| Formula | System | Theory | Remark | Result |
|---|---|---|---|---|
| amorphous HfO2 bearing 6.7 fluorine atoms per square nanometer | MoF6 adsorbed, 1.19 nm² cell | r²SCAN+rVV10 | includes a rearrangement of the surface; one patch of a glass that a learned potential made; the slab has a lower form | closest Mo···O contact, Mo of the molecule to O of the surface 1.77 Å; closest F···Hf contact, F of the molecule to Hf of the surface 2.10 Å; maximum relative elongation of the molecule's Mo–F bonds on adsorption 15 %; adsorbate net charge from Bader analysis -0.61 e |
| amorphous Ta2O5 with 4.7 OH per nm² | MoO2Cl2 adsorbed on a full inhibitor layer of aniline (bound by aniline + OH* → C6H6N* + H2O; 3.9 per nm²), less one molecule per cell,, 1.27 nm² cell | r²SCAN+rVV10 | one patch of a glass that a learned potential made; the slab has a lower form | closest Mo···O contact, Mo of the molecule to O of the surface 2.34 Å; vertical distance of the precursor's Mo above the undisturbed layer's highest heavy atom -0.6 Å; adsorbate net charge from Bader analysis -0.11 e |